Within DFT-HSE06, neutral antisite N on the P sublattice (NP) in B3 N2 P1 (space group C222, orthorhombic) (relative to the pure elements, supercell of 24 atoms) (remark: doubtful: it includes the strain energy of another functional's geometry) is found to have an E_f of -2.35 eV.
Within HISS, tellurium(IV) oxide(100) (space group Ima2, orthorhombic) (slab thickness = 10.4 Å) (remark: doubtful: the cells may differ in a second way, such as a distortion that only some of them made, so their differences needn't come from the stated change) is found to have a VBM depth below vacuum of 7.99 eV.
Cs1 O4 Os1 Rb1 (space group I4̄, tetragonal) was studied in DFT-PBEsol, where its direction-averaged optical dielectric constant equals 2.533 and its polarization-averaged long-wavelength refractive index equals 1.591.
A neutral S vacancy (VS) (site 1 of 2) in Cd6 S4 Se1 Te1 (space group R3, rhombohedral) (relative to the pure elements, supercell of 24 atoms) was studied in DFT-HSE06 (remark: doubtful: it includes the strain energy of another functional's geometry), where its E_f equals 2.79 eV.
As2 Ca1 Mg4 P2 Sr1 (space group Cmmm, orthorhombic) was studied in TPSS (remark: doubtful), where its directional harmonic mean hole mass ⟨1/mh*⟩⁻¹ equals 0.458 m_0.
Within DFT-r2SCAN, neutral antisite Ti on the Ir sublattice (TiIr) in Ir1 Mo1 Ti1 Zr1 (space group F4̄3m, cubic) (supercell of 32 atoms) is found to have an average nearest-neighbor outward relaxation at the defect site of 0.053 angstrom and a maximum host-atom displacement of 0.059 angstrom.
Within DFT-HSE06, Pb4 S1 Se1 Te2 (space group C2/m, monoclinic) is found to have a mean Te–neighbor distance (6 nearest neighbors) of 3.232 angstrom.
A neutral Ge vacancy (5-fold site) in La2Au4AgGe3 (space group P-4m2) (30-atom cell) was studied in r²SCAN+rVV10+SOC, where its density of states within about 0.4 eV of the Fermi energy equals 0.428 states/eV per atom.
Within DFT-r2SCAN, substitutional Ge on the N site (GeN) in cubic cuprous nitride (sublattice concentration 1/8) is found to have a lattice constant a of 3.788 angstrom, a doped-site bond distance d_avg, averaged over the 6 nearest neighbours of 2.485 angstrom and a change in average atomic volume of -0.125 %.
Pt substituting for Pb in pyrite-type PbO2 (space group Pa-3) (1 in 8) was studied in r²SCAN+rVV10, where its substitutional energy equals 1.23 eV.
Cr2 W3 (space group P4/mmm, tetragonal) was studied in DFT-r2SCAN, where its lattice constant a equals 3.046 angstrom, its lattice parameter c equals 15.24 angstrom, its mass per unit volume equals 15.39 g cm⁻³, its nearest-neighbor distance averaged over all atoms equals 2.628 angstrom and its separation of the closest pair of atoms equals 2.619 angstrom.
La2Y6Ag3Au (space group I4mm) was studied in MACE-MPA-0 (machine-learned potential), where its V/N equals 27.7 A^3/atom.
Neutral antisite Zr on the Ti sublattice (ZrTi) in O6 Ti2 Zr1 (space group C2, monoclinic) (relative to the pure elements, supercell of 36 atoms) was studied in MACE-MPA-0 (machine-learned potential), where its E_f equals -0.05 eV.
Within DFT-HSE06, Co1 Hf1 Si2(100) (space group Cmcm, orthorhombic) (slab thickness = 9.3 Å) is found to have an electron work function of 4.57 eV.
Within DFT-PBEsol, Ca2 In3 Rh1 (space group P6₃/mmc, hexagonal) is found to have a V/N of 22.7 A^3/atom.
Substitutional Pt on the Ni site (PtNi) (site 1 of 3) in parkerite-type Ni₃Bi₂Se₂ (sublattice concentration 1/12) was studied in DFT-PBEsol, where its density of states within about 0.4 eV of the Fermi energy equals 0.391 states/eV per atom.